formula, system, method, remark, quadrupole coupling C_Q of ¹¹⁵In [MHz]
low-density amorphous structure of InGaZnO4 at 5.24 grams per cubic centimetre, "In atom (bonded to 5 O; 3.61 Å from the defect) at interstitial H (charge +1; as a hydroxyl; nearest metals Ga at 2.5 Å, Zn at 2.5 Å, Zn at 2.9 Å, In at 3.1 Å and In at 3.4 Å)", LAK on r²SCAN geometries, "such values missed their lab check, which had only other elements; a learned potential made the glass", -217